Simulation summary

LDA on r2SCAN+rVV10 geometries predicts that a metal-ferroelectric-metal stack of (111)-oriented Pca2_1 Hf0.5Zr0.5O2 and Ir(111) electrodes at zero bias (6 cation planes thick, ordered alloy, fcc Ir strained to fit the film, abrupt single-domain model, polarization counted from cubic fluorite, with 1/2 O removed and 1/2 N added for each outermost cation at its top interface, polarized toward the top interface) (remark: not checked against measurements) has an out-of-plane electric field in the film (negative when opposite to the polarization) of -2.0 MV/cm. r2SCAN+rVV10 gives a surface O atom (bonded to H, and to Mo of the adsorbate; donating an H bond to O; 0.9 Å above the adsorbate-free surface's top heavy atom) beside reacted MoCl5 (turned into Cl5HMoO (with OH from the slab, with no bond to the surface)) on hydroxylated α-Al2O3 (0001) facet with bridge-bonded OH at a surface concentration of 15.3/nm² (adsorbed at a surface density of 0.73 × 10¹⁴ per cm²) (remark: other products may be lower) an interatomic distance between bonded O and H atoms of 1.04 Å, a surface–adsorbate O–Mo bond length of 1.90 Å and a H-bond distance between its own H and the accepting O atom of 1.56 Å. RPBE//r2SCAN+rVV10 gives diamond(111), with one H on each top C atom, after adsorbing 1.1 HF per nm² (0.88 nm² surface cell) (remark: a rebuilt layer, which a real surface needn't reach; r2SCAN+rVV10 missed its lab check on level shifts; this coverage is unstable against its neighbours, or a lower structure was missed) a shift of the vacuum level from the unmodified surface, relative to the potential deep in the slab of 0.39 eV. r2SCAN on HSE06 geometries gives a carbon–carbon defect pair (C_N–C_N) in sinoite (disilicon dinitride oxide) (charge 0, spin 1, about C1 symmetry, nucleus: C with 3 Si at 1.81 to 1.82 Å, part of the defect and with the most spin) an integrated spin magnetization in the atom's Voronoi volume of 0.831 electrons. r2SCAN gives an In atom (bonded to 6 O; 3.72 Å from the defect) at interstitial H (charge -1; as H on metal; nearest metals In at 1.7 Å, Zn at 2.2 Å, Ga at 3.0 Å, In at 3.1 Å and In at 3.5 Å) in amorphous indium gallium zinc oxide with an atomic ratio of In:Ga:Zn = 10:1:1 (remark: such values missed their lab check, which had only other elements; a learned potential made the glass; usually not the lowest form at this charge; includes a lasting rearrangement of the glass) a ¹¹⁵In NQCC (C_Q) of 294 MHz and an electric field gradient asymmetry parameter of 0.17. LAK on r2SCAN geometries gives a Zn atom (bonded to 4 O; 2.66 Å from the defect) at an O vacancy holding two H (charge +2; as one H on metal and a hydroxyl; the missing O was bonded to 3 In and 1 Zn; nearest metals In at 2.2 Å, In at 2.4 Å, Zn at 2.5 Å, In at 3.1 Å and In at 3.2 Å) in amorphous indium gallium zinc oxide with an atomic ratio of In:Ga:Zn = 1:3:6 (remark: such values missed their lab check; a learned potential made the glass) a C_Q (e²qQ/h) of ⁶⁷Zn of -13.6 MHz. r2SCAN molecular dynamics predicts that one impact of a neutral 25 eV Ar atom on fluorinated (-111) surface of monoclinic HfO2, carrying 18.3 F per nm², after 2.3 exchanges per nm², each of an O for 2 F (0° incidence, line of flight 1.32 Å from F located 1.0 Å above the top and 0.56 Å from Hf located 0.5 Å under the top, surface temperature 0 K) (remark: one trajectory, not a mean) has a maximum depth d_max of Ar below the topmost host atom (negative above it) of -0.91 Å, a minimum over time of the distance from the projectile to the nearest F atom of 1.81 Å and a minimum over time of the distance from the projectile to the nearest Hf atom of 1.78 Å. rev-vdW-DF2//r2SCAN+rVV10 predicts that the etch step (*N)2(*NH)ZrF + HCl(g) → (*N)2ZrClF···*NH2 (HCl adding across the Zr-N back bond (to *NH); Zr in place of the reacting Si atom; the site also has a dative bond to *NH) on β-Si3N4(0001) surface with 6.0 NH2 groups and 6.0 NH groups per nm² (1.50 nm² surface cell) (remark: not checked against measurements) has an E(product) − E(separated reactants) of -1.39 eV. PBE0-D3(BJ)//ωB97X-D3(BJ) predicts that the gas-phase oxidative addition Rh(C2H4)2(acac) + SiH2Cl2 → RhH(SiHCl2)(C2H4)2(acac) (acac: acetylacetonate) (remark: the same calculation in ωB97M-V missed its lab check on transition metals' reaction enthalpies; a species has a lower, rearranged form) has an enthalpy change of the reaction at 298 K of -29.5 kJ mol⁻¹. rev-vdW-DF2 predicts that a single O adatom on bare β-Mo2N(001) has a shortest distance to an Mo atom at the most stable adsorption site of 2.00 Å, a height above the topmost atom of the clean surface at the most stable adsorption site of 0.85 Å, a Bader charge in the most favourable adsorption site of -1.06 e and a Hirshfeld spin moment (absolute value) of the adsorbed atom at its global-minimum adsorption site of 0.00 μB. HSE06-D3(BJ)//r2SCAN+rVV10 predicts that the reaction Hf* + 4 F* + DME(g) → Hf vacancy + HfF4(DME)(g) (DME = 1,2-dimethoxyethane) at a top Hf atom (originally bonded to 6 F) on HfF4(100) (1.52 nm² surface cell) (remark: not checked against measurements) has an overall energy of reaction per atom etched of 1.98 eV. r2SCAN gives a gallium–gallium defect pair (Ga_Al–Ga_Al) in wurtzite aluminium nitride (charge 0, atom: Ga with 4 N at 1.94 to 1.95 Å, part of the defect) a net Bader charge on Ga in the ground state of 1.60 e. HSE06 gives a manganese–phosphorus defect pair (Mn_Ga–P_N) in wurtzite gallium mononitride (charge 0, spin 2, about C3v symmetry, nucleus: Ga with 3 N at 1.93 to 1.94 Å and 1 P at 2.24 Å, 3.74 Å from the atom with the most spin, mean of 3 alike) (remark: the isotropic part lacks core polarization) an isotropic hyperfine parameter a(⁶⁹Ga) of 12.4 MHz and a Ga-69 dipolar hyperfine constant A_dip (A∥ = A_iso + 2A_dip) of 1.15 MHz. DD-PBE0 on r2SCAN geometries predicts that an interstitial Ga solute atom in hydrogenated amorphous silicon carbonitride SiCN:H (21% H) (averaged over the lowest-energy site in each cell) (remark: not checked against measurements; the glass is a bond-switching model; the guest binds to a flaw of the glass in some cells) has a (1+/3+) transition level above the valence band of 0.69 eV and a (0/1+) donor level above the valence band of 3.27 eV. r2SCAN+rVV10//rev-vdW-DF2 gives CH3OH* decomposition into CH3* and OH* on the Mo(110) surface carrying 2.3 acac groups per nm² (1.75 nm² cell, acac: acetylacetonate) (remark: the same calculation in rev-vdW-DF2 missed its lab check on clean surfaces' barriers; the layer rearranges into a lower form than its reference; the layer has a lower arrangement that the search missed; the barrier may be too low, as DFT didn't follow the whole path) a transition-state energy relative to the separately adsorbed products of 2.96 eV. BEEF-vdW on rescaled rev-vdW-DF2 geometries gives inward diffusion of O at the Sc-terminated ScSi(010) surface (axes c < a < b, the most weakly bound atom of an adsorbed layer of 5.2 O atoms/nm² (3 per cell), with the others left on the surface, from its most stable site up to 2.15 Å deep to that 2.15 to 4.3 Å deep) (remark: not checked against measurements; the saddle leads to a state with a displaced host atom) an energy barrier for the entire pathway, neglecting zero-point vibrational energy of 0.86 eV. rev-vdW-DF2 gives the reaction NiCp(NO)* → Ni(cyclo[CCHCHCHCH])(NO)* + H* on Al/Ni-terminated NiAl(110) precovered with 10.7 H per nm² (surface cell area 0.94 nm²) (remark: this method missed its lab check on clean surfaces' barriers; the barrier may be too high, as the path starts above the reactants' lowest state; the layer rearranges into a higher form than its reference, and a lower one may exist) an ETS − E(gas-phase reactant) of 0.31 eV and a ΔETS relative to the clean surface (gas-phase reference for both) of 0.87 eV. r2SCAN molecular dynamics gives the recoil ejection of H3O from the surface of 4.9 nm⁻² single-silanol α-cristobalite SiO2(101) modified by 2.5 nm⁻² HCl (0 K, 1.63 nm² cell, kick of H3O as one unit along the outward surface normal, not covalently bound, O 0.99 Å beneath the topmost atom) (remark: not checked against measurements; may be off, as the trajectory didn't conserve energy well) an est. post-escape outward K.E. of OH2(ClH) (recoil energy 1.678 eV) of 0.03 eV. r2SCAN+rVV10 gives polar orthorhombic (Pca21) HfO2 with Sc on 9.38% of the cation sites and V on 9.38% of the cation sites (stress-free, one quasi-random Hf26Sc3V3O64 cell) a mean strain-clamped static permittivity, electronic plus ionic of 29.6, an ε11^S (static, a = long axis) of 26.6, a low-frequency dielectric constant along [010], clamped cell of 30.4 and a clamped static relative permittivity along the polar axis c of 31.9. optB88-vdW//rev-vdW-DF2 gives the reaction Ni(acac)2* → Ni(CH3C(O)CHC(CH2)O)(acac)* + H* on Ni/Si-terminated NiSi(111) precovered with 5.2 Cl per nm² (1.54 nm² cell, acac: acetylacetonate) (remark: the same calculation in rev-vdW-DF2 missed its lab check on clean surfaces' barriers; the layer rearranges into a higher form than its reference, and a lower one may exist; the search may have missed a lower arrangement of the layer; any barrier to entering the layer is left out) an ETS − E(gas-phase reactant) of -0.10 eV. r2SCAN molecular dynamics gives one impact of a neutral 50 eV Ar atom on monolayer WSe2 (at normal incidence, aiming point 0.1 Å from the center of the largest gap between surface atoms, line of incidence 1.81 and 1.94 Å from two surface Se atoms, substrate at 0 K, depths relative to the highest substrate atom, positive into the substrate) (remark: one trajectory, not a mean) a substrate kinetic energy Ek at 0.8 fs of 0.00 eV, a substrate kinetic energy Ek at 5 fs of 0.00 eV, a substrate kinetic energy Ek at 9.2 fs of 0.00 eV, a substrate kinetic energy Ek at 13.5 fs of 0.03 eV, a substrate kinetic energy Ek at 18 fs of 0.32 eV and a substrate kinetic energy Ek at 19.9 fs of 0.68 eV. rev-vdW-DF2 gives TaCl5 adsorbed on Al-terminated Al3Ta(110) precovered with 17.2 Al per nm² (1.4 nm² cell) (remark: an adsorbed state may be short-lived) a net adsorbate charge (Bader partitioning of the electron density) of -1.87 e, a Δφ on adsorption of 0.76 eV and a harmonic ν_max of the adsorbate of 312 cm-1. r2SCAN gives In-site-doped In2O3 (Ia-3) with [Hf]/([Hf] + [In]) = 1.56% (4.8×10²⁰ cm⁻³) (periodic array of neutral dopants, site beside 6 O, at the undoped r2SCAN lattice, site symmetry 2) (remark: not checked against measurements; another form is close in energy, and other methods may prefer it) a change in Fermi level penetration into the conduction band caused by the spin–orbit interaction (undoped host, rigid-band model, matched electron concentration) of -0.001 eV. r2SCAN predicts that Ag at the coincidence interface of Mo(110) with Ta-terminated WC-type TaN(0001) (one solute atom per 1.05 nm², matched at 15:14 surface cells, rotated by 0.4°, TaN strained by 1.4% and -0.7%) (remark: not checked against measurements; an idealized interface, with no sites tried inside the TaN) has a lowest segregation energy, referenced to a substitutional site in bulk Mo (negative values favour segregation) of -0.54 eV. HSE06 gives a carbon–vacancy defect pair (C_N–Va_N) in c-boron nitride (charge +1, spin 1/2, about Cs symmetry, nucleus: B with 3 N at 1.50 Å, with the most spin) (remark: in a test radical the isotropic part was over 25% off the all-electron value) a ¹¹B Fermi contact term A_iso of 24.6 MHz and a dipolar hyperfine coupling T of ¹¹B (A∥ = a_iso + 2T) of 13.3 MHz. HSE06 predicts that a scandium–titanium defect pair (Sc_Zr–Ti_Zr) in monoclinic zirconium(IV) oxide (P21/c) (charge 0, spin 1/2, about C1 symmetry, nucleus: Ti with 7 O at 1.81 to 2.44 Å, part of the defect, 4.21 Å from the atom with the most spin) (remark: transition-metal guests' couplings missed their lab check; a lower, rearranged state exists) has a ⁴⁷Ti isotropic hyperfine coupling constant of -0.01 MHz and a dipolar hyperfine constant T for ⁴⁷Ti (A∥ = a_iso + 2T) of -0.05 MHz. r2SCAN on HSE06 geometries predicts that a Tc substitutional on Ga in beta-Ga$_{2}$O$_{3}$ (C2/m) (charge +2, spin 1, on the Ga site with 6 O at a mean 2.00 Å, about C1 symmetry, nucleus: O with 2 Ga at 1.87 to 2.02 Å and 1 Tc at 1.95 Å, 1.95 Å from the atom with the most spin) has a ¹⁷O nuclear quadrupole coupling e²Qq/h of 4.55 MHz and an integrated spin magnetization in the atom's Voronoi volume of 0.143 electrons. LAK on r2SCAN geometries gives an O atom (bonded to 2 In and 2 Ga; 3.26 Å from the defect) at an O vacancy (charge +2; the missing O was bonded to 1 In and 3 Ga; nearest metals Ga at 2.2 Å, Ga at 2.3 Å, Ga at 2.3 Å, In at 2.7 Å and Ga at 3.0 Å) in amorphous In-Ga oxide (In:Ga = 1:1) (remark: such values missed their lab check; a learned potential made the glass; the sign means little, as η is near 1) a C_Q(¹⁷O) of -1.69 MHz. harmonic transition-state theory on rev-vdW-DF2 gives the reaction Ru(Me-amd)2(CO)2* → Ru(Me-amd)2(CO)* + CO* on Ru(10-15) precovered with 5.9 CH3 per nm² (1.69 nm² cell, Me-amd: N,N'-dimethylacetamidinate) (remark: this method missed its lab check on clean surfaces' barriers; the layer rearranges into a higher form than its reference, and a lower one may exist; the saddle has no imaginary mode on a rigid slab; the search may have missed a lower arrangement of the layer; may be too fast, as any rise to the separated fragments isn't counted) a log10(k1/s⁻¹), forward step, T = 200 °C of 8.4, a log10(k1/s⁻¹), forward step, T = 300 °C of 9.2 and a log10(k1/s⁻¹), forward step, T = 400 °C of 9.8. transition-state theory on r2SCAN+rVV10 gives the reaction Si-O + H2 → Si-H + H-O of one molecule with one Si-O bond in vitreous ZrSiO4 (single site picked for low TS energy, d(Si–O) = 1.59 Å, attacked Si coordination 4 O, leaving O coordination 1 Si + 1 Zr, ∠Si–O–Zr = 126°) (remark: not checked against measurements; a learned potential made the glass; other bonds change too; may be several orders of magnitude too high; the search is unsure in glasses with a metal; the highest of 2 saddles; the attacked bond doesn't fully break; no tunnelling or back reaction) a log10 of the rate constant in s⁻¹ from the pre-reaction complex at 25 °C of -11.5 and a log10 per-bond rate (s⁻¹, equilibrated with 1 bar of gas, 25 °C) of -19.8. r2SCAN+rVV10 gives monolayer SnS2 on a polar monolayer of α-In2Se3-type In2Te3 (2×2 on √3×√3 cells, rotated by 30°, the polar layer strained to fit, as the polar layer's dipole switches from away from SnS2 to toward it) (remark: not checked against measurements; rough, as the gap is nearly or fully closed) a change in total energy per unit area of -0.34 meV Å⁻², an electrostatic potential step change, top minus bottom vacuum of 1.461 V, a Δ[E_VBM(SnS2) − E_VBM(polar layer)] of -0.441 eV, a change in conduction band offset (SnS2 CBM minus polar-layer CBM) of -0.479 eV and a change in the average electrostatic potential at the SnS2 atoms relative to that at the polar-layer atoms of 0.455 V. ωB97X-D3(BJ) predicts that the gas-phase silylation SnCl2 + Si2Cl6 → Sn(SiCl3)Cl + SiCl4 has a first reactant's reacting Sn–Cl bond length of 2.35 Å, a BO_Mayer(Sn–Cl) of the reacting bond in reactant 1 of 1.01, a net charge on the Sn atom in reactant 1 by Hirshfeld partitioning of 0.49 e, a second-reactant Si-Si bond length for the bond that reacts of 2.31 Å, a bond order (Mayer) of the second reactant's Si-Si bond involved in the reaction of 0.90 and a Hirshfeld charge of the reacting Si atom in the second reactant of 0.24 e.